Simulation summary

tetragonal CaCrCoP2 [I-4m2] by r²SCAN + SOC => magnetic anisotropy constant 0.29 MJ/m³, magnetic anisotropy energy 0.072 meV per magnetic atom
C14H14MnN2O5S2 [C2/c] by r²SCAN + SOC => magnetic anisotropy constant 0.0020 MJ/m³, magnetic anisotropy energy 0.0048 meV per magnetic atom
tetragonal Cr3RhIr4 [I4/mmm] by r²SCAN + SOC => magnetic anisotropy constant -12.4 MJ/m³, magnetic anisotropy energy -2.8 meV per magnetic atom
tetragonal Cr8Co [I4/mmm] by r²SCAN + SOC => magnetic anisotropy constant -0.085 MJ/m³, magnetic anisotropy energy -0.0067 meV per magnetic atom
monoclinic CoNi6Rh2 [C2/m] by r²SCAN + SOC => magnetic anisotropy constant 0.72 MJ/m³, magnetic anisotropy energy 0.066 meV per magnetic atom, magnetic anisotropy field 2.0 T, magnetic hardness parameter 1.03, bound on the energy product 168 kJ/m³
rhombohedral Mn3PtO8 [R-3m] by r²SCAN + SOC => magnetic anisotropy constant 0.14 MJ/m³, magnetic anisotropy energy 0.037 meV per magnetic atom
Mn2Ni9Ga [P4/mmm] by r²SCAN + SOC => magnetic anisotropy constant -0.12 MJ/m³, magnetic anisotropy energy -0.0096 meV per magnetic atom
Ni5Pt4Cu4 [I4/m] by r²SCAN + SOC => magnetic anisotropy constant 0.91 MJ/m³, magnetic anisotropy energy 0.18 meV per magnetic atom, magnetic anisotropy field 6.6 T, magnetic hardness parameter 3.06, bound on the energy product 24 kJ/m³